Calculated properties

| Compound | Symmetry | Case | Functional | Remark | Highest Γ-point phonon frequency [cm^-1] |
|---|---|---|---|---|---|
| SnZnSe2 | P3m1, trigonal | - | BEEF-vdW | without LO-TO splitting | 235 |
| BaCa2Sc4O9 | R-3m, rhombohedral | - | GGA-PBEsol | without LO-TO splitting | 759 |
| Rb2CaSe2O8 | R-3m, rhombohedral | - | GGA-PBEsol | without LO-TO splitting | 911 |
| Pt2AgCu3 | P4/mmm, tetragonal | - | EAM (force field) | without LO-TO splitting | 233 |
| Pd6CoSi7 | P4/mmm, tetragonal | - | GGA-PBEsol | without LO-TO splitting | 387 |
| IrCuAl6 | P-6m2, hexagonal | - | PET-OMat-S (machine-learned potential) | without LO-TO splitting | 378 |
| GeH3Cl | Cmc21 | at 4 GPa | r²SCAN+D3(BJ) | without LO-TO splitting | 2296 |
| Nb3VSi2Sn2 | P-6m2 | - | GGA-PBEsol | without LO-TO splitting | 432 |
| GeHfO3 | R3m, rhombohedral | - | GGA-PBEsol | without LO-TO splitting | 655 |
| La4RhCu3 | Pmm2, orthorhombic | - | PET-MAD-S 1.6 (machine-learned potential) | without LO-TO splitting | 159 |
| Cd5SeTe4 | I-4m2, tetragonal | - | GGA-PBEsol | without LO-TO splitting | 170 |
| SrZrFe4Ge4 | C2/m, monoclinic | - | MACE-MPA-0 (machine-learned potential) | doubtful: it relaxed to a cell whose proportions differ from the given one's by over 8%; without LO-TO splitting | 216 |
| CdSnCu2O4 | Pmm2, orthorhombic | - | MACE-MPA-0 (machine-learned potential) | without LO-TO splitting | 507 |
| In3AlO | Pm-3m, cubic | - | r²SCAN | without LO-TO splitting | 170 |
| Ti8Cr | I4/mmm, tetragonal | - | GGA-PBEsol | without LO-TO splitting | 255 |
| Ba2InP2 | Cmc2_1, orthorhombic | - | PET-OMat-S (machine-learned potential) | without LO-TO splitting | 241 |
| tetragonal CHN | - | 2 GPa | r²SCAN+D3(BJ) | without LO-TO splitting | 3189 |
| Ni4Sn | R-3m | - | r²SCAN | without LO-TO splitting | 261 |
| Sr2GaSe4 | P2_1/c, monoclinic | - | PET-OMat-S (machine-learned potential) | without LO-TO splitting | 270 |
| Na2AgCl | Cmcm, orthorhombic | - | SevenNet-0 (machine-learned potential) | without LO-TO splitting | 175 |
| UIr3B2 | P6/mmm, hexagonal | uniaxial [0001] strain of +0.5% | r²SCAN | doubtful; without LO-TO splitting | 618 |
| Sr2Pd3Sb4 | P-4m2, tetragonal | - | PET-OMat-S (machine-learned potential) | without LO-TO splitting | 187 |
| Cs5CuO2Te | P4/mmm, tetragonal | - | SevenNet-0 (machine-learned potential) | without LO-TO splitting | 604 |
| SnMn3STe3 | P3m1, trigonal | - | SevenNet-l3i5 (machine-learned potential) | without LO-TO splitting | 255 |
| Sc2FeAl4Ge2 | I4/mmm, tetragonal | - | GGA-PBEsol | without LO-TO splitting | 399 |
| C2H6N10O2 | P-1, triclinic | 2 GPa | HSE06+D3(BJ) | without LO-TO splitting | 3086 |
| UCo2Ge2 | I4/mmm, tetragonal | - | SevenNet-l3i5 (machine-learned potential) | without LO-TO splitting | 280 |
| CrRu2ZnHg | Pmmn, orthorhombic | - | PET-OMat-S (machine-learned potential) | without LO-TO splitting | 281 |
| GeSi5 | P-3m1, trigonal | uniaxial [0001] strain of +1% | Tersoff (force field) | without LO-TO splitting | 524 |
| HgZn4S3Se2 | I-4m2, tetragonal | - | Stillinger-Weber (force field) | without LO-TO splitting | 456 |
| Ba3Si2Ge2 | Immm, orthorhombic | - | HSE06 | without LO-TO splitting | 392 |
| AsSeCl | P2_1/m, monoclinic | - | r²SCAN+D3(BJ) | without LO-TO splitting | 277 |